Q: What does r2SCAN (VASP, free layers: 2, k points: 12, layers: 6, spin orbit: False) give for atomic oxygen on the Tc monolayer supported on Rh/Re(0001)?
A: The O adsorption energy at 1/4 ML is -4.01 eV and the change in work function at 1/4 ML is -0.08 eV.

Q: What does r2SCAN (CP2K, on a learned potential's structure) give for Si hopping along Si³⁺-Ge(for O)-Si⁴⁺ at a Si(001)/SiO2 interface, model A (across 2: Si-O-Si 124°)?
A: The energy change in the hop is 1.20 eV.

Task: estimate the LDA (CP2K, on a learned potential's structure) result for the Mo Σ13(134) GB with two O interstitials (sites 1 and 3).
Answer: specific resistance 1.200 fΩ m²

Task: estimate the r2SCAN (VASP, relaxed, repeats: 2x1x1) result for P hopping along Si³⁺-O-Si⁴⁺ at a Si(110)/SiO2 interface, model C (across 5: Si-O-Si 132°).
Answer: formation energy relative to the atom in crystalline Si 2.45 eV

Task: estimate the HSE06 with spin–orbit coupling result for an atom of arsenic inserted among 2 Ti and 6 Si neighbours in a void of the amorphous Ti0.50Si0.50 contact film on Si (sample no. 6, site no. 3).
Answer: segregation energy from the bulk 0.31 eV and shift of the electron barrier 0.084 eV

Q: What does r2SCAN (VASP) give for the O/Ni(111) system after a total O2 exposure of 30 L at T = 400 K?
A: The adsorption energy of the last O atoms is -1.40 eV and the mean O adsorption energy is -2.27 eV.

Task: estimate the r2SCAN (VASP, unrelaxed, cells: 4, spin orbit: False) result for substitutional Sb on Si site 1 of plane 3, with 4 Si nearest neighbors, in sample 17 of an amorphous Ti0.50Si0.50 contact to Si.
Answer: segregation energy from the bulk -0.34 eV and shift of the electron barrier -0.512 eV

Q: What does HSE06 (VASP, on relaxed structures, cutoff ev: 650, fock grid: Normal, spin orbit: False) give for As migration along Si²⁺–O–Si⁴⁺ at a rough Si(001)/SiO2 interface (across 15, Si–O–Si bond angle 142°)?
A: The formation energy relative to the atom in crystalline Si is 1.68 eV.

Q: What does PET-MAD (a learned potential) give for a Σ9(114) grain boundary in W with B at interstitial site 1?
A: The segregation energy per defect is -3.48 eV, the boundary energy is -0.22 J/m² and the excess volume is 0.464 Å.

Q: What does the mean of r2SCAN and BEEF-vdW give for O2 on V(110) at an oxygen coverage of 1/2 ML?
A: The O2 dissociation barrier is 0.00 eV, the O2 dissociative adsorption energy is -8.32 eV and the work function before O2 arrives is 5.43 eV.

Q: What does HSE06 give for F hopping along Si³⁺-O-Si³⁺ at a Si(111)/SiO2 interface, model C (across 22: Si-O-Si 136°) at -2.4% strain with charge -1?
A: The formation energy relative to the atom in crystalline Si and a host with the same charge is -2.82 eV.

Q: What does r2SCAN (our DFT code, on a learned potential's structure, mesh ang: 45) give for a Σ9(114) grain boundary in Cu with O at interstitial site 1?
A: The segregation energy per defect is -0.79 eV and the boundary energy is 0.26 J/m².

Task: estimate the the mean of r2SCAN and BEEF-vdW result for chemisorbed O on 1 ML Pd/Rh(111) strained by +2%.
Answer: O adsorption energy at 1/4 ML -1.06 eV, upright O vibration at 1/4 ML 438 cm⁻¹ and energy of swapping the top two layers under oxygen -0.12 eV/atom

Task: estimate the BEEF-vdW (VASP, free layers: 3, k points: 12, layers: 6) result for O2 on Mo(110) with 3/8 ML of preadsorbed O next to the pair.
Answer: O2 dissociation barrier 0.00 eV, O2 dissociative adsorption energy -6.60 eV and work function before O2 arrives 5.26 eV

Task: estimate the r2SCAN (our DFT code, on VASP's structure) result for the arsenic dopant replacing germanium at site 3 of atomic plane 5 (coordinated by 3 Ge and 1 Si) at the interface between Si0.5Ge0.5 and amorphous Ti0.50(Si,Ge)0.50, sample 9.
Answer: segregation energy from the bulk -0.2 eV and shift of the electron barrier -0.750 eV

Q: What does r2SCAN give for substitutional Sb on Si site 1 of plane 2, with 4 Si nearest neighbors, in sample 3 of an amorphous Ni0.50Si0.50 contact to Si?
A: The volume added by the dopant is 7.97 Å³, the energy left once the dopant is taken out is 0.0010 eV and the volume change left once the dopant is taken out, in size is 0.34 Å³.